Within r²SCAN, CoNi2Cu3Al6 in Pm is found to have an E_f of -0.45 eV/atom.
Within SevenNet-0 (machine-learned potential), CaAgAsS4 in I-4 is found to have an E_f of -0.58 eV/atom.
InGa2BP4 in P1 was studied in PET-OMAD-S (machine-learned potential), where its E_f equals -0.14 eV/atom.
Within LDA, Ag2KAsCl6 in R-3 (remark: doubtful: it includes the strain energy of another functional's geometry) is found to have an E_f of -0.96 eV/atom.
Experiment gives Ag2O (phase not stated) a formation enthalpy of -31 kJ/mol (from decomposition to the elements). Within r²SCAN, Ag2O (argentous oxide) in Imma (remark: doubtful) is found to have an E_f of -0.10 eV/atom.
Within rev-vdW-DF2, Sr2MgCl6 in C2/m is found to have an E_f of -2.43 eV/atom.
Ta5C3Sb2 in R-3m was studied in PBEsol, where its E_f equals -0.41 eV/atom.
Within PBEsol+D3(BJ), C12H18Cd2Cl4N6Te2 in P-1 (remark: doubtful: it includes the strain energy of another functional's geometry) is found to have an E_f of -0.21 eV/atom.